Calculated properties

crystal, symmetry, case, experiment, theory, result
MnSrO3, "R-3c, rhombohedral", spin polarization neglected, -, DFT (PBEsol), DOS within ~0.2 eV of E_F 1.181 states/eV per atom; energy referenced to the solution from a ferromagnetic initial guess 722.0 meV per Mn atom
Al4In2CdLa, "P4/mmm, tetragonal", -, -, DFT (r2SCAN), DOS within ~0.2 eV of E_F 0.320 states/eV per atom
Cu3AsS4, "I-42m, tetragonal", under biaxial strain of +2.4% in the (100) plane, -, DFT-LDA, DOS within ~0.2 eV of E_F 0.145 states/eV per atom
ZrTe2, "P6_3mc, hexagonal", uniaxial [11-20] strain of +1.2%, -, r²SCAN+D3(BJ), DOS within ~0.2 eV of E_F 0.240 states/eV per atom; strain energy per atom 0.961 meV per atom; σ_uniaxial (tensile > 0) 0.831 GPa
Ga2In4PtLa, "P4/mmm, tetragonal", under biaxial strain of -3% in the (001) plane, -, r²SCAN-L, DOS within ~0.2 eV of E_F 0.257 states/eV per atom
Zr2Nb2Ge3, C2/m, +1.5% biaxial strain in the (001) plane, -, r²SCAN+SOC, DOS within ~0.2 eV of E_F 0.412 states/eV per atom
CuAu3, "Pmmn, orthorhombic", -, -, WC, DOS within ~0.2 eV of E_F 0.297 states/eV per atom; total energy with respect to the Pm-3m structure 12.27 meV per atom
HgPdZrMg, "F-43m, cubic", -, -, DFT (r2SCAN), DOS within ~0.2 eV of E_F 0.505 states/eV per atom; Fermi-surface average of v_F 5.398 10⁵ m/s; modulus of rigidity (Hill average) 31.93 GPa; aggregate Young's modulus Y (VRH) 87.63 GPa; elastic stiffness constant C11 137.8 GPa; elastic stiffness constant C12 102.3 GPa
UGeSe, "I4/mmm, tetragonal", uniaxial [001] strain of +1.5%, "unstrained UGeSe (UGeTe type, I4/mmm): ordered moment 0.3 μB (for U)", LDA (VWN), DOS within ~0.2 eV of E_F 1.829 states/eV per atom; spin polarization P close to the Fermi level 71.72 %; largest local magnetic moment (spin contribution) 1.661 μ_B
Cd3Pt3La2, "Amm2, orthorhombic", -, -, optB88-vdW, DOS within ~0.2 eV of E_F 0.572 states/eV per atom
Ga4NP2As, "P3m1, trigonal", at 7.5 GPa, -, MS2, DOS within ~0.2 eV of E_F 0.049 states/eV per atom
PdNb2Se4, "C2/m, monoclinic", -, -, DFT (r2SCAN), DOS within ~0.2 eV of E_F 0.522 states/eV per atom